Computed values

crystal  space group  case  theory  remark  result
zinc-blende GeSi  F-43m  Nb on Ge's site, ordered model, charge +1, Nb relaxed off the site, no free-carrier scattering, 1e20 defects/cm³, 300 K, relaxation-time approximation  r2SCAN + T-matrix and Boltzmann transport  this method missed its lab check on dopants that give free carriers; the real, disordered material conducts heat much less well  phonon frequency at 50% thermal conductivity accumulation 1.4 THz; mean free path below which phonons carry 50% of the heat 760 nm
amorphous In-Ga-Zn oxide (In:Ga:Zn = 2:1:2)  -  In atom (neighbours O at 2.10, 2.12, 2.20, 2.21, 2.24 and 2.35 Å; nearest metal In at 3.14 Å; 2.74 Å from the defect) at interstitial H (charge +1; as a hydroxyl; nearest metals In at 2.5 Å, Ga at 2.7 Å, In at 2.7 Å, In at 2.9 Å and Ga at 2.9 Å)  LAK on r2SCAN geometries  such values missed their lab check, which had only other elements; a learned potential made the glass  C_Q (e²qQ/h) of ¹¹⁵In 173 MHz; EFG asymmetry parameter η 0.32
Rh self-diffusion along the Σ3 (112)[1-10] symmetric tilt grain boundary in fcc Rh  -  -  DFT (r2SCAN)  this method missed its lab check  rhodium vacancy migration barrier in the [1-10] direction 0.90 eV; rhodium vacancy migration barrier in the [11-1] direction 0.70 eV; Rh SIA migration energy along [1-10] 0.45 eV; Rh SIA migration energy along [11-1] 0.46 eV
dissociation of ZrFCl3⁻ into ZrFCl2⁻ and Cl in the gas phase  -  -  ωB97M-V//ωB97X-D3(BJ)  not checked against measurements; a ground state's spin is unsure  dissociation energy at 0 K 5.06 eV
C14 Laves phase CaCd2  -  geometry optimized at the r²SCAN level  HSE06 + Boltzmann transport with a constant mean free path  the same calculation in r2SCAN missed its lab check  apparent carrier concentration from the magnitude of the mean Hall coefficient at 295 K 0.605 ×10²² cm⁻³; Hall mobility μ_H at 295 K per nanometer of mean free path 5.39 cm2/V·s
fluorinated m-HfO2(-111) with 18.3 F/nm²  -  reaction Hf(acnac)2* + 2 F* → Hf vacancy + HfF2(acnac)2(g) (acnac = 4-iminopent-2-en-2-olate) at a top Hf atom (originally bonded to already come out onto the surface, 6.3 Å from its site, and has 6 F), reconstructed surface, 1.31 nm² cell  RPBE//r2SCAN+rVV10  not checked against measurements; the surface has many rebuilt forms, and lower ones may exist; the surface is metastable, as it has a lower form  etch product desorption energy 0.58 eV
the aqueous equilibrium [TaOF3(OH)(H2O)]⁻ + HF ⇌ [TaF4(OH)2]⁻ + H2O  -  -  ωB97M-V/SMD//B3LYP-D4 with no outer waters  not checked against measurements, and ωB97M-V/SMD's mean absolute error on binding constants is 8.1 log units  logarithmic equilibrium constant log K at 25 °C 10.4; standard Gibbs free energy of reaction at 25 °C -59.3 kJ/mol
isolated neutral Si–Te atom pair  -  lowest electronic state located, positive if the negative end points away from Te  scalar-relativistic r2SCAN  -  electric dipole moment μ(r = 2 Å) 0.28 D
the first intermediate in the aqueous cleavage of the Si-O bond of SiF3-OAs(OH)2 (a cluster model of arsenic-doped oxide) by HF2⁻  -  3 further explicit waters, etchant at 1 mol/L, associative path; at this point: adduct  ωB97M-V/SMD//B3LYP-D4  -  Wiberg bond index of the Si–O bond to the leaving group 0.73; IAO-derived charge of the silicon center 2.02 e; net atomic charge of the leaving O from IAO population analysis -0.98 e
3C-silicon carbide  F-43m  Si-site Mn, charge state +1, 2 unpaired electrons  hybrid DFT (HSE06)  from a small supercell, whose images affect the defect strongly  d(Mn–C) for the 4 closest C atoms 1.91 angstrom; Mn–C stretching force constant for the 4 nearest C neighbors 9.2 eV/Å²
rutile stannic oxide  -  Sn-site Sc, charge state -1, free-carrier scattering neglected, defect concentration 1 × 10²⁰ cm⁻³, T = 300 K, RTA  PBEsol (partly with r2SCAN force constants) + T-matrix and Boltzmann transport  the same calculation in r2SCAN missed its lab check on dopants that give free carriers; the defect's scattering is probably a little low  phonon frequency at 50% thermal conductivity accumulation 2.8 THz; mean free path below which phonons carry 50% of the heat 63 nm
HfF4(100)  -  ligand transfer F* + SiCl2(CH3)2 → Cl* + SiFCl(CH3)2, which hands Cl to a top Hf atom (originally bonded to 6 F), A = 1.52 nm² per surface cell  transition-state theory on rev-vdW-DF2//r2SCAN+rVV10  r2SCAN+rVV10 missed its lab check on barriers  log10(rate/s⁻¹) per free site, from the gas at 1 Torr and 150 °C -3.9; log10(rate/s⁻¹) per free site, from the gas at 1 Torr and 250 °C -3.2; log10(rate/s⁻¹) per free site, from the gas at 1 Torr and 350 °C -2.7; log10 of the surface reaction rate constant in s⁻¹ at 150 °C, from the adsorbed state 0.6; log10 of the surface reaction rate constant in s⁻¹ at 250 °C, from the adsorbed state 2.8; log10 of the surface reaction rate constant in s⁻¹ at 350 °C, from the adsorbed state 4.3
aqueous SiH2(OH)-BH3⁻  -  before the bond indicated by the dash is attacked  B3LYP-D4/C-PCM  continuum solvation is poor at so high a charge  distance between the central Si and the leaving B 1.992 angstrom
gaseous RuHCl⁺  -  cation of: chlorohydridoruthenium  ωB97M-V//ωB97X-D3(BJ)  -  ground-state 2S + 1 value 4
Ba + Ba system (two neutral atoms in free space)  -  state: lowest found, energy reference: free atoms  scalar-relativistic r2SCAN  not checked against measurements  interatomic potential energy U(r) at r = 2.4 Å 2.700 eV; interatomic potential energy U(r) at r = 2.6 Å 1.020 eV; interatomic potential energy U(r) at r = 2.8 Å 0.208 eV; interatomic potential energy U(r) at r = 3 Å -0.205 eV; interatomic potential energy U(r) at r = 3.25 Å -0.458 eV
scandium-doped wurtzite AlN (16.7% of cation sites)  -  (0001) growth plane, +1% biaxial strain, disorder represented by a single quasi-random Al40Sc8N48 supercell  r2SCAN+rVV10  -  Q_Bader(Al), mean 2.50 e; Q_Bader(Sc), mean 1.89 e; Q_Bader(N), mean -2.40 e
entrance-channel complex of the gas-phase Ta(CH3)3Cl2 + Si2H6 → TaH(CH3)3Cl + SiH3SiH2Cl exchange reaction  -  2S+1 = 1  r2SCAN-D4//ωB97X-D3(BJ)  not checked against measurements  enthalpy relative to the separated reactants at 298 K -5.3 kJ/mol
α-quartz silicon dioxide  P3221  Si-site B, N↑ − N↓ equivalent to 2 μB at q = +1 and 1 μB at q = 0, higher-lying local minimum at q = +1  HISS  the same atoms are lower as another defect; from an extrapolated curve; such values missed their lab check  reorganization energy in charge state +1, from the optimized geometry of charge state 0 1.51 eV; electron–phonon coupling strength (Huang–Rhys factor) in charge state +1, from the geometry of charge state 0 34
PZT 50/50 (Pb2ZrTiO6)  R3m  Pb-site Hf, at the 3a Wyckoff position with 9 O nearest neighbours, average distance 2.77 Å  r2SCAN with HSE06 band edges  a lower state may be missing; a further charge may be stable  highest stable charge q 2 e; q_min (lowest stable charge state) 0.00 e
cyclo[C(CHCH)CCHCHCH](ads) + O(ads) → cyclo[C(CCH)CCHCHCH](ads) + OH(ads) on Ir(211)  -  -  harmonic transition-state theory on r2SCAN+rVV10//rev-vdW-DF2  the same calculation in rev-vdW-DF2 missed its lab check on barriers  log₁₀(k_1/s⁻¹), forward step, per site with θ = 1 for each adsorbed reactant, T = 200 °C -10.7; log₁₀(k_1/s⁻¹), forward step, per site with θ = 1 for each adsorbed reactant, T = 300 °C -6.4; log₁₀(k_1/s⁻¹), forward step, per site with θ = 1 for each adsorbed reactant, T = 400 °C -3.4; log10 of the reverse rate constant in s⁻¹ at 300 °C, per site at unit coverages -8.2
gaseous SiBr2I  -  name: dibromoiodosilyl radical  ωB97X-D3(BJ)  -  vibrational wavenumber in the harmonic approximation (mode 1 out of 6, lowest first) 86 cm⁻¹; vibrational wavenumber in the harmonic approximation (mode 2 out of 6, lowest first) 94 cm⁻¹; vibrational wavenumber in the harmonic approximation (mode 3 out of 6, lowest first) 147 cm⁻¹; vibrational wavenumber in the harmonic approximation (mode 4 out of 6, lowest first) 331 cm⁻¹; vibrational wavenumber in the harmonic approximation (mode 5 out of 6, lowest first) 461 cm⁻¹; vibrational wavenumber in the harmonic approximation (mode 6 out of 6, lowest first) 484 cm⁻¹
thermal ALD cycle RuCl4 → purge → Al(C2H5)3 → purge for RuAl on the Al-terminated (100) surface of RuAl  -  doses: 10 Pa for 2 s then 100 Pa for 10 s, with 5 s purges  a mean-field microkinetic model on rev-vdW-DF2 (worse than guessing on published processes)  this model missed its lab check; growth from the precursor alone may be false; unlimited, CVD-like growth from an endless supply of gas, off the film's composition; the amount may depend on the film's assumed reach; the co-reactant alone keeps depositing its own metal; the outcome rests on a by-product's vapour pressure, which is very unsure  net Al GPC at 400 °C 520000 atoms/nm²; net Ru GPC at 400 °C 17 atoms/nm²
Hf substituting for Ta in amorphous Ta2N  -  site average  PBEsol on r2SCAN geometries  not checked against measurements; a learned potential made the glass; some hops don't start from their lowest state; sites were chosen for an easy hop of the host's atom  binding energy with an adjacent tantalum vacancy, positive when binding is favorable 0.51 eV; migration barrier into a neighboring Ta vacancy 0.64 eV; relative activation energy for vacancy hopping vs Ta (barrier difference less binding) -0.63 eV
HCl-mediated Ga–P bond scission in the GaP model cluster GaCl2(H2O)-PH2 in water  -  with 3 extra waters treated explicitly, 1 mol L⁻¹ preassembled etchant, metal first coordinates the incoming group  r2SCAN-D4/SMD//B3LYP-D4  this method missed its lab check; in ωB97M-V/SMD it lies below a neighboring minimum, so is no barrier from that side; includes the metal's uptake of water; the metal may hold too few waters  Gibbs free energy change from the isolated reactants to transition state 3 (gallium–phosphorus bond scission) at 25 °C -13.1 kJ/mol
bare Ru(0001)  -  B atom (in BCl2; bonded to 2 Cl, and to 3 Ru of the surface) of the adsorbed product of the step BCl3 → BCl2* + Cl*, coverage 0.99 per nm²  r2SCAN on r2SCAN+rVV10 geometries  the product may have lower forms  ground-state partial charge on B from Bader analysis 0.91 e; QTAIM charge of B in the presence of the core hole, including the hole's charge -0.14 e; core-hole-induced increase in the adsorbate's Bader electron count (overestimates CT) 1.32
hydroxyl-covered hexagonal La2O3(0001) (OH coverage 10.0 nm⁻²)  -  full inhibitor layer of (dimethylamino)trimethylsilane (bound by SiMe3(NMe2) + H* → SiC3H9* + C2H7N), in-plane cell area 1.20 nm², areal density of 2.5 molecules/nm²  r2SCAN+rVV10  this method missed its lab check on layers' densities and losses; the slab has a lower form; this layer may not form  mean energy of reaction per molecule -1.18 eV; ΔE_rxn for re-adsorbing the most weakly bound molecule -1.23 eV
cubic yttrium(III) oxide  Ia-3  O-site F complexed with a H interstitial, lowest-energy configuration for each charge state  hybrid DFT (HSE06)  not checked against measurements  hydrostatic strain-induced shift in formation energy for charge state q = 0 at ΔV/V = -1.5% 56 meV; hydrostatic strain-induced shift in formation energy for charge state q = 0 at ΔV/V = +1.5% -57 meV; strain-induced change in formation energy of the defect in charge state 0, most favourable orientation, (001) biaxial strain of -2% 70 meV; strain-induced change in formation energy of the defect in charge state 0, most favourable orientation, (001) biaxial strain of +2% -76 meV; strain-induced shift in formation energy for the lowest-energy defect orientation, uniaxial stress along [110], -1% strain, q = 0 5 meV; strain-induced shift in formation energy for the lowest-energy defect orientation, uniaxial stress along [110], +1% strain, q = 0 -27 meV
HZO (HfZrO4)  Pc  Hf-site W, total magnetization (μB): 3 for q = -1, 2 for q = -2  HISS  one charge is never the lowest (negative U); this method missed its lab check  (−/2−) thermodynamic transition level above the valence band edge 5.93 eV; (−/2−) thermodynamic transition level below the conduction band edge 0.56 eV
ZnInGaO4  R3m  P on Ga's site, ordered model, charge +2, no free-carrier scattering, 1e20 defects/cm³  PBEsol (partly with r2SCAN force constants) + T-matrix and Boltzmann transport  the same calculation in r2SCAN missed its lab check on dopants that give free carriers; the defect's scattering is probably a little low; the real, disordered material conducts heat much less well  average phonon-defect scattering rate at 0.5 THz 0.021 ns⁻¹; average phonon-defect scattering rate at 1 THz 0.26 ns⁻¹; average phonon-defect scattering rate at 1.5 THz 1.1 ns⁻¹; average phonon-defect scattering rate at 2 THz 3.8 ns⁻¹; average phonon-defect scattering rate at 3 THz 33 ns⁻¹; average phonon-defect scattering rate at 4 THz 56 ns⁻¹
second transition state in the aqueous oxidation of the Si-C bond of Si(OSiH3)3-CH3 (a cluster model of a low-k organosilicate) by HO2⁻  -  3 further explicit waters, etchant at 1 mol/L, multistep oxidation; at this point: C-O forms, Si-C breaks and O-O breaks  B3LYP-D4/C-PCM  -  distance between the central Si and the leaving C 2.092 angstrom; magnitude of the imaginary frequency ν‡ 554 cm⁻¹
clean Cu(111) vs. SiOCH modelled as methylated a-SiO2 with 2.8 Si-CH3/nm² and 1.4 OH/nm²  -  initial uptake of bis(cyclopentadienyl)ruthenium after the inhibitor bis(dimethylamino)dimethylsilane (100 Pa; a full layer wherever it stays), precursor pressure of 10 Pa  transition-state theory on rev-vdW-DF2//r2SCAN+rVV10 (no better than guessing on published processes)  this method missed its lab check on sticking probabilities; first steps on ideal surfaces, not a film's selectivity; one patch of a glass that a learned potential made; the slab may have a lower form; this approach missed its lab check on selectivity; uptake on Cu(111) may be too high  log10 uptake rate on Cu(111) minus log10 uptake rate on SiOCH at 150 °C 21.6; log10 uptake rate on Cu(111) minus log10 uptake rate on SiOCH at 250 °C 16.6; log10 uptake rate on Cu(111) minus log10 uptake rate on SiOCH at 350 °C 13.3
bcc W(100) roughened by 0.75 monolayer of its own atoms on random lattice sites  -  arithmetic mean, n = 2 samples, simulation cell 161 Å² in area  PBEsol + Boltzmann transport  the same calculation in r2SCAN missed its lab check; the bare face reconstructs in this cell  surface diffuseness 1 − p (0 = fully specular) 0.762; surface-scattering contribution to the resistivity–thickness product per surface, thick-film limit 13.19 μΩ cm nm